DFT results

r2SCAN+rVV10 run on Ca-doped wurtzite ZnS with Ca on 25% of cation sites, fully relaxed, single Zn36Ca12S48 SQS (remark: not checked against measurements) finished: static dielectric constant perpendicular to c at fixed strain = 8.99, static dielectric constant along c at fixed strain = 10.31, high-frequency relative permittivity ε∞ perpendicular to c = 5.05, ε∞ parallel to c = 5.14
r2SCAN run on wurtzite GaN with 8.33% Zn and 8.33% Hf on the cation sublattice, (0001) film, in-plane biaxial strain +2%, a single quasi-random Ga40Zn4Hf4N48 configuration (remark: not checked against measurements) finished: static dielectric constant perpendicular to c at fixed strain = 10.85, static dielectric constant along c at fixed strain = 13.45